| crystal | system | functional | remark | molecular adsorption energy (negative if bound) [eV] |
|---|---|---|---|---|
| amorphous Al2O3 with 7.2 OH/nm² | MoO2Cl2 adsorbed on a full inhibitor layer of acetic acid (bound by AcOH + OH* → C2H3O2* + H2O; 5.4 per nm²), supercell area of 1.11 nm² | ωB97M-V//r2SCAN+rVV10 | not checked against measurements; one patch of a glass that a learned potential made; the reference layer relaxed to a lower form; the slab has a lower form | -1.00 |
| bare TiN(100) slab | bis(acetylacetonato)dioxomolybdenum adsorbed on a full inhibitor layer of aniline (bound by aniline → C6H6N* + ½ H2; 4.5 per nm²), less one molecule per cell,, supercell area of 1.78 nm² | rev-vdW-DF2//r2SCAN+rVV10 | not checked against measurements; it binds more strongly between the inhibitors; its electronic state is in doubt | -0.76 |
| amorphous MoO3 with 4.1 OH per nm² (a model of molybdenum's native oxide), carrying the product of Ru(dmbd)(CO)3 → Ru(dmbd)(CO)2* + CO | H2 adsorbed, supercell area of 1.46 nm² | r2SCAN+rVV10 | not checked against measurements; one patch of a glass that a learned potential made; the precursor's own reaction is doubtful | -0.14 |
| non-crystalline Ta2O5 with 4.7 OH nm⁻², on which O-H* + MoOF4 → O-MoOF3* + HF has taken place | H2 adsorbed, supercell area of 1.27 nm² | HSE06-D3(BJ)//r2SCAN+rVV10 | not checked against measurements; one patch of a glass that a learned potential made; the precursor's own reaction is doubtful; the slab has a lower form | -0.08 |
| amorphous SiO2 after drying, with exposed, strained Si and a free OH coverage of 1.4 per nm² | bis(cyclopentadienyl)ruthenium adsorbed, supercell area of 1.45 nm² | HSE06-D3(BJ)//r2SCAN+rVV10 | not checked against measurements; one patch of a glass that a learned potential made; the slab has a lower form | -0.89 |
| clean Ru(10-10) | bis(ethylcyclopentadienyl)ruthenium adsorbed, supercell area of 0.92 nm² | r2SCAN+rVV10 | crowded by its periodic images; its electronic state is in doubt; r2SCAN+rVV10's magnetism here may be an artefact; the adsorbed molecule has a nearly broken bond | -3.80 |
| bare Mo(110) | dicarbonyl(cyclopentadienyl)cobalt adsorbed, 1.12 nm² cell | rev-vdW-DF2//r2SCAN+rVV10 | this method missed its lab check on desorption; a structure isn't fully relaxed; the adsorbed molecule has a nearly broken bond | -4.38 |
| clean W(110) | bis(ethylbenzene)molybdenum adsorbed on a full inhibitor layer of butanethiol (bound by BuSH → C4H9S* + ½ H2; 6.1 per nm²), supercell area of 1.48 nm² | rev-vdW-DF2//r2SCAN+rVV10 | not checked against measurements; a structure isn't fully relaxed | -0.49 |
| amorphous Si3N4 with 4.3 NH2 and 4.3 NH per 100 Å² of surface | H2 adsorbed on a full inhibitor layer of butyltrihydroxysilane (bound by Si(nBu)(OH)3 + NH2* → SiC4H11O3* + NH3; 3.4 per nm²), supercell area of 1.16 nm² | ωB97M-V//r2SCAN+rVV10 | r2SCAN+rVV10 missed its lab check on layers' densities and losses; one patch of a glass that a learned potential made; the slab has a lower form | -0.07 |
| fluorine-functionalized amorphous HfO2 at a coverage of 6.7 F/nm² | bis(ethylcyclopentadienyl)ruthenium adsorbed on a full inhibitor layer of aniline (bound by aniline → aniline*; 3.3 per nm²), less one molecule per cell,, supercell area of 1.19 nm² | optB88-vdW//r2SCAN+rVV10 | not checked against measurements; one patch of a glass that a learned potential made; the slab has a lower form | -1.37 |
| bare Co(0001) | H2 adsorbed on a full inhibitor layer of acetylacetone (enol) (bound by Hacac → C5H7O2* + ½ H2; 2.7 per nm²), 1.47 nm² cell | r2SCAN+rVV10 | this method missed its lab check on layers' densities and losses | -0.09 |
| monoclinic ZrO2(-111), hydroxylated (4.5 bridging OH per nm²) | tetrakis(dimethylamido)zirconium adsorbed on a full inhibitor layer of acetylacetone (enol) (bound by Hacac + OH* → C5H7O2* + H2O; 3.0 per nm²), less one molecule per cell,, supercell area of 1.33 nm² | HSE06-D3(BJ)//r2SCAN+rVV10 | not checked against measurements; the reference layer relaxed to a lower form | -1.19 |
| bare cubic TaN(100), distorted | MoCl5 adsorbed, 1.54 nm² cell | r2SCAN+rVV10 | not checked against measurements; a structure isn't fully relaxed; includes a rearrangement of the surface; the ideal slab's distortion is peculiar to this cell | -8.25 |
| clean Cu(111) | tetrakis(dimethylamido)hafnium adsorbed on a full inhibitor layer of 1,3-diisopropylimidazol-2-ylidene (bound by IiPr → IiPr*; 1.3 per nm²), less one molecule per cell,, supercell area of 1.48 nm² | r2SCAN+rVV10 | not checked against measurements | -1.65 |
| model ruthenium native oxide, disordered RuO2 on Ru(0001), OH density 3.8 per nm² | bis(ethylcyclopentadienyl)ruthenium adsorbed on a full inhibitor layer of butylphosphonic acid (bound by BuPO3H2 + OH* → PC4H10O3* + H2O; 3.8 per nm²), supercell area of 1.57 nm² | rev-vdW-DF2//r2SCAN+rVV10 | not checked against measurements; its electronic state is in doubt; one patch of a glass that a learned potential made | -0.75 |
| amorphous TiO2 at an OH density of 4.1 per nm² on which Ru(cymene)(chd) has bound as O-Ru(cymene)(chd·H)* by taking H from a surface O-H* | H2 adsorbed, supercell area of 1.46 nm² | optB88-vdW//r2SCAN+rVV10 | not checked against measurements; one patch of a glass that a learned potential made | -0.11 |
| w-CoO(0001) with a bridging OH density of 5.7 × 10¹⁴ cm⁻² (Co native oxide model) | HfCl4 adsorbed on a full inhibitor layer of 3-hexyne (bound by hexyne + H* → C6H11*; 2.8 per nm²), less one molecule per cell,, supercell area of 1.40 nm² | optB88-vdW//r2SCAN+rVV10 | not checked against measurements; includes a rearrangement of the surface; this method nearly closes the oxide's gap | -2.93 |
| bare TiC(100) | tricarbonyl(trimethylenemethane)ruthenium adsorbed on a full inhibitor layer of butanethiol (bound by BuSH → C4H9S* + H*; 2.5 per nm²), less one molecule per cell,, 1.21 nm² cell | optB88-vdW//r2SCAN+rVV10 | not checked against measurements | -1.50 |